- enargite-type Cu3PS4: r2SCAN+D3 energy of formation -0.37 eV/atom
- B4C (space group Cm): r2SCAN-L energy of formation -0.12 eV/atom; vs experiment: B4C (R-3m): formation enthalpy -71 kJ/mol (298 K)
- CuInTe2 (space group I-42d): PBE0 energy of formation -0.45 eV/atom; vs experiment: formation enthalpy -107.1 kJ/mol
- Co2B (space group I4/mcm): optB88-vdW energy of formation -0.20 eV/atom
- LiBaB9O15 (space group R-3c): SCAN energy of formation -2.73 eV/atom
- Ag5SbS4 (space group Cmc21): OFR2 energy of formation -0.13 eV/atom
- rock salt HfN (space group Fm-3m): revPBE energy of formation -1.50 eV/atom; vs experiment: formation enthalpy -369.4 kJ/mol (NaCl type)
- LaNi (space group Cmcm): AM05 energy of formation -0.27 eV/atom; vs experiment: formation enthalpy -0.257 eV/atom (298 K, high temperature calorimetry)